DFT results

PdS2 in C2/m was studied in HSE06 with spin–orbit coupling, where its S (undoped, highest-σ direction, 600 K) equals -100 uV/K, its S (undoped, highest-σ direction, 900 K) equals -95 uV/K, its zero-doping Seebeck coefficient at 600 K in the second most conductive principal direction equals -496 uV/K, its zero-doping Seebeck coefficient at 900 K in the second most conductive principal direction equals -383 uV/K, its 600 K undoped thermopower along the axis of third-highest σ equals 469 uV/K and its 900 K undoped thermopower along the axis of third-highest σ equals 380 uV/K.
SnAgHo in No. 186 was studied in r2SCAN with spin–orbit coupling (remark: The undoped crystal's own electrons and holes change the coefficient by 10 μV/K or more up to 10²⁰ per cm³ at 300 K, up to 10²⁰ at 600 K and up to 10²¹ at 900 K, and the second set's often at heavier doping and lower temperature too. Those values, of which some even have their sign reversed, hang on the overlap, and on giving electrons and holes the same relaxation time. r2SCAN can close a real gap. In the DFT code and without spin-orbit coupling, HSE06 gives these bands no gap), where its S_undoped(300 K) equals -14 uV/K, its S_undoped(600 K) equals -25 uV/K and its S_undoped(900 K) equals -31 uV/K.